DFT results

Crystal  Symmetry  Method  Result
hexagonal intermetallic CuZn15  P-6m2  r2SCAN meta-GGA  average partial charge on copper by Bader partitioning -0.18 e; average partial charge on zinc by Bader partitioning 0.01 e
WCoPt6  C2/m  r2SCAN meta-GGA  ΔHf -0.21 eV atom⁻¹